First-principles data

SnLi$_4$Ge$_3$N$_4$O$_4$ (No. 1)
functional: PBE+D3
remark: doubtful: it includes the strain energy of another functional's geometry
energy relative to the composition-weighted average of LiSnNO and LiGeNO in their Pca21 forms: 6.661 meV per atom